| crystal | symmetry | case | functional | ionization energy [eV] |
|---|---|---|---|---|
| LaNb$_3$O$_9$ | C2/m | (1 1 0) face, terminated by 2 O (out of NbO$_2$) over O, Nb (out of NbO$_2$), LaO, NbO$_2$, O, NbO$_2$, LaO, NbO$_2$, O, NbO$_2$ and O, from the bulk band edges | DFT-HSE06 | 7.70 |
| C$_{14}$H$_{18}$Cu$_2$N$_2$O$_{14}$ | P$\bar{1}$ | (1 $\bar{1}$ 0) face, terminated by O (out of CO) over H (out of 3 H), a half-occupied layer of H, a half-occupied layer of O, a half-occupied layer of C, a half-occupied layer of O, a half-occupied layer of H, 2 H (out of 3 H), CO, C (out of CO) and C$_2$H$_2$, from the bulk band edges | r2SCAN+rVV10 | 6.71 |
| GeVTe6 | C2/m | (201) surface, ending in half a plane of Te over Te, Te, half a plane of Te and V, from the bulk band edges | DFT-HSE06 | 4.80 |
| BaGe7P12 | R-3 | (11-20) surface, ending in P over P and BaGe, from the bulk band edges | DFT-HSE06 | 5.15 |
| ordered Mg$_{0.25}$Cd$_{0.75}$Te | I$\bar{4}$2m | (1 0 2) face, terminated by MgCd$_3$Te$_4$ over MgCd$_3$Te$_4$, from the bulk band edges | r2SCAN+rVV10 | 5.71 |
| Ba$_6$O$_{17}$Ti$_4$Y$_2$ | P6$_3$/mmc | (10$\bar{1}$0) face, terminated by Ba$_2$O$_4$ (out of Ba$_4$Ti$_4$O$_6$) over 2 O, Ba$_2$Ti$_4$O$_2$ (out of Ba$_4$Ti$_4$O$_6$) and 8 O, from the bulk band edges | DFT-r2SCAN | 5.76 |
| InLa$_3$Te$_6$ | Cmc2$_1$ | (1 1 0) face, terminated by Te over LaTe, from the bulk band edges | DFT-HSE06 | 5.33 |
| Cs3AlTe3 | P21/c | (010) surface, ending in Cs over Te, from the bulk band edges | r2SCAN+rVV10 | 4.09 |